[HISS] an O vacancy with added 2 H near the interface of amorphous HfO2 on amorphous InGa3Zn2O8, 1.0 Å into the amorphous HfO2 from interface 1 (remark: one site in one model; shallow levels aren't counted; the passivant doesn't stay bonded at the defect; includes a wider rearrangement of the stack): stable charge state at the VBM of amorphous InGa₃Zn₂O₈ = 4 e, most stable charge state when E_F lies at the CBM of a-InGa₃Zn₂O₈ = 2 e
[TASK] near-interface oxygen vacancy in a-Al₂O₃/a-InGa₃Zn₂O₈, 2.0 Å into the amorphous Al2O3 from interface 1 (remark: one site in one model; shallow levels aren't counted; includes a wider rearrangement of the stack; a lower structure may be missing): stable charge state at the VBM of amorphous InGa₃Zn₂O₈ = 2 e, most stable charge state when E_F lies at the CBM of a-InGa₃Zn₂O₈ = 0.00 e